DFT results

single Al atom adsorbed at a close-packed step of Mo(110)
functional: transition-state theory on r²SCAN+rVV10
remark: this method missed its lab check on barriers; the slab's magnetism may be an artefact
per-path rate constant for interlayer hopping down the step at 25 °C: 4.4e-05 s⁻¹
per-path rate constant for interlayer hopping down the step at 100 °C: 0.12 s⁻¹
per-path rate constant for interlayer hopping down the step at 250 °C: 1000 s⁻¹
per-path rate constant for interlayer hopping down the step at 400 °C: 150000 s⁻¹

lone Mo adatom at a square-microfaceted A step on Ir(111)
functional: transition-state theory on r²SCAN+rVV10
remark: this method missed its lab check on barriers
per-path rate constant for interlayer hopping down the step at 25 °C: 0.0046 s⁻¹
per-path rate constant for interlayer hopping down the step at 100 °C: 4.8 s⁻¹
per-path rate constant for interlayer hopping down the step at 250 °C: 13000 s⁻¹
per-path rate constant for interlayer hopping down the step at 400 °C: 1.1e+06 s⁻¹